- bare Co(0001) slab, reaction [C4H9O3P]H* + Hf(NMe2)4 → [C4H9O3P]Hf(NMe2)3* + HNMe2 (Hf(NMe2)4 = tetrakis(dimethylamido)hafnium) at a full inhibitor layer of butylphosphonic acid (bound by BuPO3H2 → PC4H10O3* + ½ H2; 5.4 per nm²), surface cell area 1.47 nm²: optB88-vdW//r2SCAN+rVV10 (remark: not checked against measurements; a structure isn't fully relaxed; from a constrained structure, not a true saddle) apparent barrier (transition state vs. separated reactants) 3.91 eV, barrier height measured from the adsorbed state 4.68 eV
- pristine TiN(100), reaction RuCpEt(CO)2 → Ru(C5H5)(CO)2* + Et* (RuCpEt(CO)2 = dicarbonyl(cyclopentadienyl)(ethyl)ruthenium) at a full inhibitor layer of acetylacetone (enol) (bound by Hacac → C5H7O2* + ½ H2; 3.4 per nm²), surface cell area 1.78 nm²: optB88-vdW//r2SCAN+rVV10 (remark: not checked against measurements; from a constrained structure, not a true saddle) apparent barrier (transition state vs. separated reactants) 4.42 eV, change in transition-state energy on inhibition, inhibited minus uninhibited, most favourable site on each surface 4.71 eV
- amorphous HfO2 with 6.7 OH per 100 Å² of surface, reaction O-H* + HfCp(NMe2)3 → O-Hf(C5H5)(NMe2)2* + HNMe2 (HfCp(NMe2)3 = (cyclopentadienyl)tris(dimethylamido)hafnium) at a full inhibitor layer of 1-hexyne (bound by BuCCH + OH* → C6H9* + H2O; 5.0 per nm²), less one molecule per cell,, surface cell area 1.19 nm²: r2SCAN+rVV10 (remark: not checked against measurements; from a constrained structure, not a true saddle; one patch of a glass that a learned potential made) apparent barrier (transition state vs. separated reactants) 2.64 eV, barrier height measured from the adsorbed state 3.51 eV, change in transition-state energy on inhibition, inhibited minus uninhibited, most favourable site on each surface 4.37 eV
- (101)-oriented α-cristobalite SiO2 with single ≡Si–OH groups at a surface concentration of 4.9 nm⁻², reaction O-[C3H9Si]* + MoCl5 → O-MoCl4* + [C3H9Si]Cl at a full inhibitor layer of (dimethylamino)trimethylsilane (bound by SiMe3(NMe2) + H* → SiC3H9* + C2H7N; 2.5 per nm²), surface cell area 1.63 nm²: HSE06-D3(BJ)//r2SCAN+rVV10 (remark: not checked against measurements; a higher saddle may lie on the way) apparent barrier (transition state vs. separated reactants) 2.61 eV, barrier height measured from the adsorbed state 3.21 eV
- bare Ru(0001) slab, reaction [C4H7O]* + HfCp2Me2 → Me* + [C4H7O]Hf(C5H5)2Me* (HfCp2Me2 = bis(cyclopentadienyl)dimethylhafnium) at a full inhibitor layer of butanal (bound by butanal → C4H7O* + ½ H2; 3.8 per nm²), surface cell area 1.57 nm²: rev-vdW-DF2//r2SCAN+rVV10 (remark: not checked against measurements) apparent barrier (transition state vs. separated reactants) 0.42 eV, barrier height measured from the adsorbed state 1.04 eV, reaction energy with the products still adsorbed, referenced to the separated reactants -0.68 eV
- amorphous MoO3 with 4.1 OH per nm² (a model of molybdenum's native oxide), reaction O-H* + Ru(tmm)(CO)3 → O-Ru(CO)3(tmm·H)* (Ru(tmm)(CO)3 = tricarbonyl(trimethylenemethane)ruthenium) at a full inhibitor layer of butylphosphonic acid (bound by BuPO3H2 + OH* → PC4H10O3* + H2O; 3.4 per nm²), less one molecule per cell,, 1.46 nm² cell: rev-vdW-DF2//r2SCAN+rVV10 (remark: not checked against measurements; from a constrained structure, not a true saddle; one patch of a glass that a learned potential made; the reference layer relaxed to a lower form) apparent barrier (transition state vs. separated reactants) 1.20 eV, change in transition-state energy on inhibition, inhibited minus uninhibited, most favourable site on each surface 1.01 eV
- amorphous Al2O3 with 7.2 OH per nm², reaction O-[C4H11Si]* + MoO2Cl2 → O-MoOCl2(O[C4H11Si])* at a full inhibitor layer of butylsilane (bound by SiH3(nBu) + H* → SiC4H11* + H2; 2.7 per nm²), 1.11 nm² cell: rev-vdW-DF2//r2SCAN+rVV10 (remark: not checked against measurements; from a constrained structure, not a true saddle; one patch of a glass that a learned potential made; the slab has a lower form) apparent barrier (transition state vs. separated reactants) 0.21 eV, barrier height measured from the adsorbed state 0.83 eV
- bare W(110) slab, reaction [C4H10O3P]H* + MoF6 → [C4H10O3P]MoF5* + HF at a full inhibitor layer of butylphosphonic acid (bound by BuPO3H2 → PC4H10O3* + ½ H2; 5.4 per nm²), surface cell area 1.48 nm²: r2SCAN+rVV10 (remark: not checked against measurements; an unconfirmed saddle; its electronic state is in doubt) apparent barrier (transition state vs. separated reactants) -1.03 eV
- amorphous Ta2O5 with 4.7 OH per nm², carrying the product of O-H* + Mo(PhEt)2 → O-Mo(PhEt)(PhEt·H)*, reaction Mo(PhEt)(PhEt·H)* + H2 → MoH(PhEt)(PhEt·H)* + H* (with that H on an atom that held the fragment), 1.27 nm² cell: HSE06-D3(BJ)//r2SCAN+rVV10 (remark: not checked against measurements; a higher saddle may lie on the way; a lower path may exist; one patch of a glass that a learned potential made; the precursor's own reaction is doubtful; the reference surface isn't in its lowest form; the slab has a lower form; the surface rearranged as it relaxed) apparent barrier (transition state vs. separated reactants) 1.09 eV
- AlN(0001), with NH2 on three in four of the top Al atoms and NH3 on the rest, carrying the product of Ru(PhEt)(Et-chd) → Ru(PhEt)* + Et-chd, reaction Ru(PhEt)* + H2 → Ru(H2)* + PhEt (with the co-reactant's H-H bond parted), surface cell area 1.00 nm²: optB88-vdW//r2SCAN+rVV10 (remark: not checked against measurements; a higher saddle may lie on the way; a lower path may exist; the polar slab has an unscreened field; the precursor's own reaction is doubtful) apparent barrier (transition state vs. separated reactants) 0.69 eV
- disordered RuO2 layer on Ru(0001), with 3.8 OH per nm² (a model of ruthenium's native oxide), reaction [C4H9S]* + MoCl5 → Cl* + [C4H9S]MoCl4 at a full inhibitor layer of butanethiol (bound by BuSH + OH* → C4H9S* + H2O; 3.8 per nm²), surface cell area 1.57 nm²: r2SCAN+rVV10 (remark: not checked against measurements; an unconfirmed saddle; one patch of a glass that a learned potential made) apparent barrier (transition state vs. separated reactants) -0.90 eV
- bare Cu(111) slab, reaction [C2H3O2]* + CoCp(CO)2 → [C2H3O2]Co(C5H5)(CO)* + CO (CoCp(CO)2 = dicarbonyl(cyclopentadienyl)cobalt) at a full inhibitor layer of acetic acid (bound by AcOH → C2H3O2* + ½ H2; 6.7 per nm²), surface cell area 1.48 nm²: r2SCAN+rVV10 (remark: not checked against measurements; its electronic state is in doubt) apparent barrier (transition state vs. separated reactants) 1.28 eV, barrier height measured from the adsorbed state 1.73 eV
- Si0.5Ge0.5(100), with OH on each dimer's Si and H on its Ge, on alternate sides of the row, reaction MoF6 → MoF6* (in which the surface's Si-Ge bond parts), 1.22 nm² cell: optB88-vdW//r2SCAN+rVV10 (remark: r2SCAN+rVV10 missed its lab check on barriers; a spin crossing wasn't calculated; its electronic state is in doubt; one random arrangement of the alloy; the path was followed in a higher electronic state) apparent barrier (transition state vs. separated reactants) -0.39 eV
- native oxide of Co metal (wurtzite CoO(0001) model, 5.7 bridging OH groups per nm²), reaction Ru(tmm)(CO)3 → Ru(tmm)(CO)2* + CO (Ru(tmm)(CO)3 = tricarbonyl(trimethylenemethane)ruthenium) at a full inhibitor layer of butanethiol (bound by BuSH + OH* → C4H9S* + H2O; 5.7 per nm²), less one molecule per cell,, surface cell area 1.40 nm²: optB88-vdW//r2SCAN+rVV10 (remark: not checked against measurements; a higher saddle may lie on the way; this method nearly closes the oxide's gap) apparent barrier (transition state vs. separated reactants) 2.67 eV, barrier height measured from the adsorbed state 3.33 eV, change in transition-state energy on inhibition, inhibited minus uninhibited, most favourable site on each surface 2.04 eV
- bare Rh(111) slab, reaction MoCl5 → MoCl4* + Cl* at a full inhibitor layer of aniline (bound by aniline → C6H6N* + ½ H2; 3.0 per nm²), less one molecule per cell,, surface cell area 0.99 nm²: rev-vdW-DF2//r2SCAN+rVV10 (remark: not checked against measurements; its electronic state is in doubt; other bonds change too; r2SCAN+rVV10's magnetism here may be an artefact; the inhibitors move aside, over an unknown barrier) apparent barrier (transition state vs. separated reactants) -2.54 eV, change in transition-state energy on inhibition, inhibited minus uninhibited, most favourable site on each surface 1.63 eV, reaction energy with the products still adsorbed, referenced to the separated reactants -2.95 eV
- pristine cubic TaN(100), distorted, reaction Ta(NMe2)5 → Ta(NMe2)4* + NMe2* (Ta(NMe2)5 = pentakis(dimethylamido)tantalum) at a full inhibitor layer of acetic acid (bound by AcOH → C2H3O2* + ½ H2; 5.2 per nm²), surface cell area 1.54 nm²: rev-vdW-DF2//r2SCAN+rVV10 (remark: not checked against measurements; from a constrained structure, not a true saddle; its electronic state is in doubt; the ideal slab's distortion is peculiar to this cell) apparent barrier (transition state vs. separated reactants) 3.97 eV, barrier height measured from the adsorbed state 4.45 eV, change in transition-state energy on inhibition, inhibited minus uninhibited, most favourable site on each surface 5.98 eV
- hydroxylated monoclinic ZrO2(-111), with 4.5 bridging OH per nm², carrying the product of O-H* + Ru(EtCp)(dmpd) → O-Ru(EtCp)* + Hdmpd, reaction Ru(EtCp)* + H2 → RuH(EtCp)* + H* (with that H on an atom that held the fragment), 1.33 nm² cell: r2SCAN+rVV10 (remark: not checked against measurements; a barrierless path may exist; the reference surface relaxed to a lower form; the surface rearranged as it relaxed) apparent barrier (transition state vs. separated reactants) 0.30 eV, largest barrier from any local minimum along the path 0.66 eV
- β-Si3N4(0001) with 6.0 OH and 6.0 NH per nm², carrying the product of O-H* + Mo(NMe2)4 → O-Mo(NMe2)3* + HNMe2, reaction Mo(NMe2)3* + H2 → MoH(NMe2)2* + HNMe2, surface cell area 1.50 nm²: rev-vdW-DF2//r2SCAN+rVV10 (remark: not checked against measurements; the precursor's own reaction is doubtful; the slab has a lower form) apparent barrier (transition state vs. separated reactants) 1.08 eV, reaction energy with the products still adsorbed, referenced to the separated reactants 0.35 eV, E(separated products) − E(separated reactants) 0.80 eV, gaseous product desorption energy 0.45 eV
- hydroxylated wurtzite ZnO(0001) (5.6 bridging OH/nm²), reaction Ru(tmm)(CO)3 → RuC7H6O3* (in which the surface's O-H bond parts; Ru(tmm)(CO)3 = tricarbonyl(trimethylenemethane)ruthenium) at a full inhibitor layer of (dimethylamino)trimethylsilane (bound by SiMe3(NMe2) + H* → SiC3H9* + C2H7N; 2.8 per nm²), less one molecule per cell,, surface cell area 1.44 nm²: ωB97M-V//r2SCAN+rVV10 (remark: not checked against measurements; the polar slab has an unscreened field) apparent barrier (transition state vs. separated reactants) 0.08 eV, barrier height measured from the adsorbed state 0.99 eV
- bare Mo(110) slab, reaction [C12H28NSi]* + MoCl5 → Cl* + [C12H28NSi]MoCl4* at a full inhibitor layer of (dimethylamino)dimethyl(octyl)silane (bound by SiMe2(nOct)(NMe2) → SiC12H28N* + ½ H2; 2.6 per nm²), surface cell area 1.54 nm²: rev-vdW-DF2//r2SCAN+rVV10 (remark: not checked against measurements; from a constrained structure, not a true saddle; the top may be a constrained point on the way into the layer) apparent barrier (transition state vs. separated reactants) -0.24 eV
- clean (111) face of CoSi2 exposing a Si-Co-Si triple layer, reaction [C4H9S]* + MoCl5 → Cl* + [C4H9S]MoCl4 at a full inhibitor layer of butanethiol (bound by BuSH → C4H9S* + H*; 3.6 per nm²), surface cell area 1.10 nm²: optB88-vdW//r2SCAN+rVV10 (remark: not checked against measurements) apparent barrier (transition state vs. separated reactants) 0.10 eV
- (2×1)-reconstructed Si(100) with each dimer capped by one NH2 and one H (NH2 groups all on the same side of the row), reaction N-H* + MoCl5 → N-MoCl4* + HCl at a full inhibitor layer of butanethiol (bound by BuSH + NH2* → C4H9S* + NH3; 3.4 per nm²), less one molecule per cell,, surface cell area 1.18 nm²: rev-vdW-DF2//r2SCAN+rVV10 (remark: not checked against measurements; from a constrained structure, not a true saddle; the products lie above the transition state) apparent barrier (transition state vs. separated reactants) -0.28 eV, change in transition-state energy on inhibition, inhibited minus uninhibited, most favourable site on each surface 0.86 eV
- bare NiSi(010), in the setting Pnma, whose b is the shortest axis, reaction Ru(EtCp)2 → Ru(EtCp)* + EtCp* (Ru(EtCp)2 = bis(ethylcyclopentadienyl)ruthenium) at a full inhibitor layer of butanethiol (bound by BuSH → C4H9S* + H*; 4.4 per nm²), less one molecule per cell,, 1.13 nm² cell: optB88-vdW//r2SCAN+rVV10 (remark: not checked against measurements; from a constrained structure, not a true saddle; the reference layer relaxed to a lower form; the slab has a lower form) apparent barrier (transition state vs. separated reactants) 3.53 eV, barrier height measured from the adsorbed state 4.38 eV, change in transition-state energy on inhibition, inhibited minus uninhibited, most favourable site on each surface 5.14 eV
- amorphous InGaZnO4 with 6.9 OH per nm², reaction O-H* + Ru(EtCp)2 → O-Ru(EtCp)* + EtCpH (Ru(EtCp)2 = bis(ethylcyclopentadienyl)ruthenium) at a full inhibitor layer of aniline (bound by aniline + OH* → C6H6N* + H2O; 4.3 per nm²), 1.16 nm² cell: rev-vdW-DF2//r2SCAN+rVV10 (remark: not checked against measurements; a higher saddle may lie on the way; one patch of a glass that a learned potential made; the slab has a lower form) apparent barrier (transition state vs. separated reactants) 3.28 eV, barrier height measured from the adsorbed state 3.95 eV, change in transition-state energy on inhibition, inhibited minus uninhibited, most favourable site on each surface 2.57 eV
- amorphous WO3 with 4.1 OH per nm² (a model of tungsten's native oxide), reaction O-[C6H11]* + MoO2Cl2 → O-MoOCl2(O[C6H11])* at a full inhibitor layer of 3-hexyne (bound by hexyne + H* → C6H11*; 2.7 per nm²), less one molecule per cell,, 1.46 nm² cell: HSE06-D3(BJ)//r2SCAN+rVV10 (remark: not checked against measurements; one patch of a glass that a learned potential made) apparent barrier (transition state vs. separated reactants) 1.88 eV, barrier height measured from the adsorbed state 2.64 eV, reaction energy with the products still adsorbed, referenced to the separated reactants -0.05 eV
- bare TiC(100), reaction [C4H9S]* + Ru(tmm)(CO)3 → [C4H9S]Ru(tmm)(CO)2* + CO (Ru(tmm)(CO)3 = tricarbonyl(trimethylenemethane)ruthenium) at a full inhibitor layer of butanethiol (bound by BuSH → C4H9S* + H*; 2.5 per nm²), less one molecule per cell,, 1.21 nm² cell: rev-vdW-DF2//r2SCAN+rVV10 (remark: not checked against measurements) apparent barrier (transition state vs. separated reactants) 0.37 eV, barrier height measured from the adsorbed state 1.76 eV, reaction energy with the products still adsorbed, referenced to the separated reactants 0.02 eV, E(separated products) − E(separated reactants) 0.79 eV